Q: What does PET-MAD-S 1.6+D3(BJ) (machine-learned potential) give for the (11$\bar{2}$0) face of K$_2$PbSnAs$_2$ [P3m1, No. 156] (4.2 Å film)?
A: The γ$_{surf}$ is 0.5 J/m^2.

Q: What does DSH give for a neutral missing aluminum atom in johachidolite (CaAlB$_3$O$_7$) (48-atom cell)?
A: The computed largest energy gap near the Fermi level is 3.605 eV, the computed energy separation between the highest filled and lowest empty states is 0.000 eV, the M$_{tot}$ per cell is 3 μ_B and the highest spin magnetic moment among all atomic sites is 0.663 μ_B.

Task: estimate the DFT (PBEsol) result for a thin film exposing the (100) face of La$_3$GeN (about 10 Å thick (on the ordered crystal's own axes), with Ce for the outermost La).
Answer: work function 2.2 eV

Task: estimate the DFT (PBEsol) result for Cd$_3$Zn$_3$S$_2$Se$_4$ [Pm, No. 6].
Answer: hole effective mass (harmonic mean over directions) 0.254 m_e

Task: estimate the hybrid DFT (HSE06) result for the (10$\bar{1}$1) face of Cu$_6$Zn [R$\bar{3}$, No. 148] (4.2 Å film).
Answer: computed VBM–CBM gap 0.0 eV

Task: estimate the DFT (r2SCAN) result for a scandium-for-lanthanum substitution in SrLaY$_2$Co [P2/m, No. 10] (1 in 6).
Answer: substitutional energy 0.1 eV

Task: estimate the DFT (r2SCAN) result for the (11$\bar{2}$0) face of Ti$_2$Ni$_3$Si$_4$ [P$\bar{3}$m1, No. 164] (5.7 Å film).
Answer: N(E) within ~0.2 eV of E$_F$ 0.514 states/eV per atom

Task: estimate the DFT (PBEsol) result for a (100) film of Ir4Al (about 9 Å thick ({310} on the underlying cubic axes)).
Answer: lattice parameter a 3.843 angstrom, lattice parameter b 6.033 angstrom, ⟨d$_{NN}$⟩ 2.596 angstrom and separation of the outermost nuclei along the surface normal 8.136 angstrom

Task: estimate the DFT (r2SCAN) result for a carbon-for-boron substitution (3-fold site) in TaMn$_2$B$_4$ [Immm, No. 71] (1 in 20).
Answer: N(E) within ~0.4 eV of E$_F$ 0.270 states/eV per atom, spin polarisation near the Fermi level -13.78 %, M$_{tot}$ per cell 23.09 μ_B and highest spin magnetic moment among all atomic sites 2.502 μ_B

Q: What does hybrid DFT (HSE06) give for Ir$_4$CuAl$_5$ [P4/mmm, No. 123] (remark: doubtful: it includes the strain energy of another functional's geometry)?
A: The heat of formation is -1.0 eV atom⁻¹.

Task: estimate the r²SCAN+rVV10 result for CoCuIn2 [P6/mmm].
Answer: N(E) within ~0.4 eV of E$_F$ 0.358 states/eV per atom, spin polarisation near the Fermi level -26.38 % and highest spin magnetic moment among all atomic sites 1.634 μ_B

Q: What does rSCAN give for a neutral missing palladium atom (site 4 of 5) in NbPd$_{12}$Sn$_3$ [P4/mmm, No. 123] (32-atom cell, from the pure elements) (remark: doubtful: it includes the strain energy of another functional's geometry)?
A: The formation energy E$_f$ is 1.9 eV.

Q: What does DFT (r2SCAN) give for a bromine-for-selenium substitution (next to 3 In) in In$_4$SnSe$_8$ [R3m, No. 160] (1 in 16)?
A: The lattice parameter a is 8.028 angstrom, the lattice constant c is 19.42 angstrom, the average nearest-neighbor distance at the 3-coordinate dopant site is 2.892 angstrom and the relative change in mean atomic volume is 1.407 %.

Q: What does SevenNet-l3i5 (machine-learned potential) give for a neutral titanium-on-tantalum antisite defect in TiTaSi [P31m, No. 157] (27-atom cell, from the pure elements)?
A: The formation energy E$_f$ is -0.3 eV.

Task: estimate the r²SCAN+SOC result for a titanium-for-zirconium substitution (site 3 of 3) in HfZr$_3$C$_2$N$_2$ [Pmm2, No. 25] (1 in 12).
Answer: N(E) within ~0.4 eV of E$_F$ 0.231 states/eV per atom

Task: estimate the PBEsol+D3 result for a neutral hydrogen interstitial in Ba$_4$Bi$_2$O [P2$_1$/m, No. 11] (28-atom cell) (remark: doubtful).
Answer: M$_{tot}$ per cell 0.149 μ_B and highest spin magnetic moment among all atomic sites 0.031 μ_B